{"formula": "Ga₂CuLaAg", "sg": "I4̄m2", "case": "with the lattice vectors of MgLaCuGa₂", "xc": "AM05", "density of states within about 0.2 eV of the Fermi level [states/eV per atom]": 0.766}
{"formula": "Rb2KPdF6", "sg": "I4/m", "xc": "HSE06", "density of states within about 0.4 eV of the Fermi level [states/eV per atom]": 0.279}
{"formula": "AlCuIrHf", "sg": "Imm2", "xc": "r2SCAN+rVV10", "density of states within about 0.4 eV of the Fermi level [states/eV per atom]": 0.531}
{"formula": "Al₃VZr₂", "sg": "R3̄m", "case": "ε_[0001] = -1.2%, uniaxial", "xc": "PBEsol", "volume [Å³/atom]": 17.2}
{"formula": "Al₃PdZr₂", "sg": "R3̄m", "case": "ε_[11̄00] = +3%, uniaxial", "xc": "PET-OMat-S (machine-learned potential)", "volume [Å³/atom]": 17.8}
{"formula": "SnCoCa", "sg": "P4/nmm", "xc": "HISS", "volume [Å³/atom]": 24.2}
{"formula": "GaRuMg", "sg": "Pmmm", "case": "(100) plane strained biaxially by +0.8%", "xc": "vdW-DF-C09", "volume [Å³/atom]": 18.3}
{"formula": "CuBrCl", "sg": "P2₁/m", "xc": "PBEsol+DMFT", "largest lasting moment of a d shell in the paramagnet [μB]": 0.028, "largest instantaneous moment of a d shell [μB]": 0.357, "mass enhancement of the quasiparticles": 1.009}
{"formula": "Hg3ZnTe4", "sg": "Amm2", "case": "at 4 GPa", "xc": "PBEsol", "volume [Å³/atom]": 30.4}
{"formula": "KRbSe", "sg": "P4/nmm", "xc": "PBEsol", "elastic Debye temperature [K]": 155.4}
{"formula": "Br₂ICl", "sg": "C2/m", "case": "under biaxial strain of +3% in the (001) plane, other dimensions fixed", "xc": "HSE06+D3", "mean distance to the nearest neighbour [Å]": 2.509, "shortest distance from Br to its first shell of neighbours [Å]": 2.379, "longest distance from Br to its first shell of neighbours [Å]": 2.716}
{"formula": "Hg₂Te₂Se₃S", "sg": "Cm", "xc": "PET-OMat-S+D3(BJ) (machine-learned potential)", "volume [Å³/atom]": 26.2}
{"formula": "IrFrF₆", "sg": "R3̄", "xc": "PBEsol", "remark": "doubtful: two programs disagree under PBEsol", "volume [Å³/atom]": 18.9}
{"formula": "trigonal BaSi2", "sg": "P-3m1", "xc": "WC", "density of states within about 0.2 eV of the Fermi level [states/eV per atom]": 0.363, "mean Fermi velocity [10⁵ m/s]": 5.908}
{"formula": "Al₅Ga₂As₄Sb₃", "sg": "R3m", "xc": "MACE-MPA-0 (machine-learned potential)", "volume [Å³/atom]": 26.0}
{"formula": "CoCaS₂O₈", "sg": "C2/m", "xc": "r2SCAN", "volume [Å³/atom]": 12.3}
{"formula": "ordered Sr₀.₅Ca₀.₅O", "sg": "P4/mmm", "xc": "HSE06", "remark": "without LO-TO splitting", "highest zone-center phonon [cm-1]": 386}
{"formula": "Cd2I3Cl3", "sg": "C2", "case": "+1% biaxial strain in the (001) plane", "xc": "HSE06", "computed band gap [eV]": 3.35}
{"formula": "AuRb₄HCl₂", "sg": "P2/m", "xc": "PBEsol+D3", "remark": "doubtful", "hole mass (harmonic mean over directions) [m_e]": 3.242}
{"formula": "ZnHOF", "sg": "R3m", "case": "starting from the monoclinic Cm structure", "xc": "evGW0@r2SCAN", "computed smallest direct gap [eV]": 6.609}
{"formula": "V₂HfS₄Se₂", "sg": "P3̄m1", "xc": "r2SCAN+rVV10", "bulk modulus [GPa]": 37}
{"formula": "CdMg₃Te₂S₂", "sg": "Cmm2", "xc": "WC", "electron effective mass [m_e]": 0.19}
{"formula": "MoYN₃", "sg": "Pmc2₁", "xc": "PBEsol", "electron effective mass [m_e]": 0.75}
{"formula": "Eu2Rh4AsP3", "sg": "Amm2", "xc": "r2SCAN", "magnetic moment [μB/atom]": 1.33}